First-principles data

1. the gas-phase dissociation YH(OiPr)2 → YH(OiPr) + OiPr: B2GP-PLYP-D3(BJ)//ωB97X-D3(BJ) (remark: not checked against measurements) 0 K bond dissociation energy 5.05 eV
2. fluorinated bixbyite Y2O3(111) surface (3.1 bridging F/nm²), O atom (in CHO2; bonded to C, and to Y of the surface) of reacted HCOOH (split into CHO2 (on Y) and H (on O)), coverage 0.52 per nm²: r2SCAN on r2SCAN+rVV10 geometries (remark: other products may be lower) initial-state Bader charge of O (no core hole) -1.26 e, final-state partial charge on O from Bader analysis, including the charge of the core hole -0.71 e, core-hole-induced increase in the adsorbate's Bader electron count (overestimates CT) 0.15
3. RuTi (Pm-3m, #221), vacancy-mediated Zn diffusion, on Ti's site, paired with a vacancy of Ti: r2SCAN (remark: not checked against measurements; may not be converged with the cell's size) impurity–vacancy binding energy (positive if attractive) -0.25 eV
4. gaseous Bi(SH), name: (sulfanyl)bismuth: binary-encounter-Bethe (BEB) theory on G0W0 levels//ωB97X-D3(BJ) (remark: this method missed its lab check) peak electron-impact TICS 10.1 Å²
5. Ruddlesden-Popper Sr4Ti3O10 with 1 Pb for Sr in 2 formula units, stress-free, space group P1: r2SCAN+rVV10 (remark: not checked against measurements) avg. bond distance for Sr 2.713 angstrom, shortest Sr–X bond (X = any bonded atom) 2.491 angstrom, effective co-ordination number of strontium 10.5, maximum displacement d_max of Sr from its ideal site 0.05 angstrom, avg. bond distance for Pb 2.606 angstrom, shortest Pb–X bond (X = any bonded atom) 2.443 angstrom
6. Co_i in amorphous MgAl2O4, charge -1, Fermi level at mid-gap, mean over cells' lowest sites: r2SCAN (remark: not checked against measurements; a learned potential made the glass) solution energy with respect to elemental bulk Co 4.56 eV, insertion energy relative to an isolated Co atom -0.06 eV
7. OH-terminated m-HfO2(001) (7.6 bridging OH nm⁻²), C atom (bonded to 3 H and C; one of 2 alike) of intact adsorbed iPrOH, coverage 0.95 per nm²: PBEsol ΔSCF on r2SCAN+rVV10 geometries (remark: not checked against measurements) carbon 1s binding-energy shift relative to gas-phase (CH3)2CHOH C bonded to 3 H and C, averaged over 2 such atoms -0.23 eV
8. reaction 5 Ti(CH3CH(CH3)O)4(g) + 3 SiH3CH3(g) → Ti5Si3(s) + 20 CH3C(CH3)O(g) + 3/2 C2H4(g) + 16 H2(g): ωB97M(2) with measured sublimation enthalpies and rev-vdW-DF2's formation energy of the solid (remark: the same calculation in ωB97M-V missed its lab check) ΔH(298 K) of reaction 28.14 eV
9. single Mo adatom on Al(111) with 0.25 ML Pb substituted into the top layer: transition-state theory on RPBE (remark: not checked against measurements; the adatom is metastable, as it's lower once it enters or rearranges the surface; functionals disagree on its spin; the added element's arrangement is assumed; the prefactor is assumed, and may be tenfold off) hopping rate per path in the easiest direction at 25 °C 1.4 s⁻¹, hopping rate per path in the easiest direction at 100 °C 600 s⁻¹, hopping rate per path in the easiest direction at 250 °C 660000 s⁻¹, hopping rate per path in the easiest direction at 400 °C 3.5e+07 s⁻¹
10. bare monoclinic ZrO2(-111), C atom (bonded to 2 H, N and C, and to Zr of the surface) of intact adsorbed Zr(NEtMe)4, coverage 0.75 per nm²: HSE06 ΔSCF on r2SCAN+rVV10 geometries (remark: not checked against measurements) shift in C 1s binding energy relative to C bonded to 2 H, N and C in gas-phase Zr(NEtMe)4 (TEMAZ) -0.03 eV
11. substitutional Hf on an In site near the amorphous HfO2/amorphous In3GaZn2O8 interface, 2.4 Å into the amorphous In3GaZn2O8 from interface 1, at a site bonded to 6 O, Fermi level at the VBM of amorphous In3GaZn2O8, against hcp Hf and tetragonal In: HISS (remark: one site in one model; a hybrid's energy for a metal is a doubtful reference; not checked against measurements) formation energy of the defect with charge q = +1 -8.72 eV
12. amorphous oxide of In and Ga in the atomic ratio 1:1, O atom (bonded to 1 In and 2 Ga at 1.84 to 2.18 Å) (the higher in coupling of 2 such), defect-free, quenched sample 7: HSE06 on r2SCAN geometries (remark: such values missed their lab check; a learned potential made the glass) ¹⁷O quadrupole coupling C_Q (eQV_zz/h) 4.96 MHz